DFT results

With DFT (PBEsol), we obtain for an As<sub>2</sub>CoCr(010) slab (space group #31) (10.7 Å film) a mean nearest-neighbor separation of 2.371 angstrom, an extent of the slab's atomic coordinates along the surface normal of 9.956 angstrom and a shortest nearest-neighbor distance of 2.321 angstrom.
With DFT (r2SCAN), we obtain for the (11-20) surface of Ni2AuSn4 (space group R-3m) (6.3 Å film) a mean nearest-neighbor separation of 2.574 angstrom, an extent of the slab's atomic coordinates along the surface normal of 4.703 angstrom and a shortest nearest-neighbor distance of 2.519 angstrom.
Calculations on a C<sub>5</sub>HfNbTi<sub>3</sub>(110) slab (space group #107) (6.6 Å film) with DFT (r2SCAN) yield a mean nearest-neighbor separation of 2.139 angstrom, an extent of the slab's atomic coordinates along the surface normal of 4.601 angstrom and a shortest nearest-neighbor distance of 2.068 angstrom.
With r²SCAN+D3(BJ), we obtain for a sheet of SbTeCl (space group P3m1) (2 layers) a mean nearest-neighbor separation of 2.905 angstrom, a vertical height h between the lowest and highest atoms of 9.686 angstrom and a mean interlayer spacing ⟨d⟩ of 6.373 angstrom.
With hybrid DFT (HSE06), we obtain for a Pb<sub>3</sub>S<sub>5</sub>Zn<sub>2</sub>(010) slab (space group #12) (8.2 Å film) a mean nearest-neighbor separation of 2.426 angstrom, an extent of the slab's atomic coordinates along the surface normal of 7.364 angstrom and a shortest nearest-neighbor distance of 2.230 angstrom.
With DFT (PBEsol), we obtain for a (100)-oriented slab of AlZnZr<sub>2</sub> (about 11 Å thick ({110} on the underlying tetragonal axes), with Ga for the outermost Al) a mean nearest-neighbor separation of 2.876 angstrom, a vertical height h between the lowest and highest atoms of 8.540 angstrom and a nearest-neighbour separation between a substitutional atom and the host film of 2.886 angstrom.
With hybrid DFT (HSE06), we obtain for the (001) surface of CsAu2F7 (space group C2/c) (12.6 Å film) a mean nearest-neighbor separation of 2.027 angstrom, an extent of the slab's atomic coordinates along the surface normal of 12.31 angstrom and a shortest nearest-neighbor distance of 1.884 angstrom.
Calculations on an AsS<sub>2</sub>Sn<sub>6</sub>Te<sub>3</sub>(010) slab (space group #12) (19.1 Å film) with DFT (r2SCAN) yield a mean nearest-neighbor separation of 2.824 angstrom, an extent of the slab's atomic coordinates along the surface normal of 17.58 angstrom and a shortest nearest-neighbor distance of 2.663 angstrom.
Calculations on a nanosheet of PtSe<sub>4</sub>Te (space group #2) (3 layers) with rVV10 yield a mean nearest-neighbor separation of 2.628 angstrom, a vertical height h between the lowest and highest atoms of 14.93 angstrom and a mean interlayer spacing ⟨d⟩ of 5.864 angstrom.
Calculations on a BaGa<sub>4</sub>Ir<sub>2</sub>Pd(11-20) slab (space group #166) (4.3 Å film) with DFT (r2SCAN) yield a mean nearest-neighbor separation of 2.582 angstrom, an extent of the slab's atomic coordinates along the surface normal of 2.994 angstrom and a shortest nearest-neighbor distance of 2.391 angstrom.
With DFT (r2SCAN), we obtain for an Al<sub>4</sub>NbNi<sub>2</sub>Ru<sub>3</sub>(010) slab (space group #38) (4.2 Å film) a mean nearest-neighbor separation of 2.519 angstrom, an extent of the slab's atomic coordinates along the surface normal of 2.254 angstrom and a shortest nearest-neighbor distance of 2.498 angstrom.
With hybrid DFT (HSE06), we obtain for an ordered Hg<sub>0.4</sub>Zn<sub>0.6</sub>Se<sub>0.2</sub>Te<sub>0.8</sub>(11-20) slab (space group #160) (6.5 Å film) a mean nearest-neighbor separation of 2.595 angstrom, an extent of the slab's atomic coordinates along the surface normal of 5.079 angstrom and a shortest nearest-neighbor distance of 2.397 angstrom.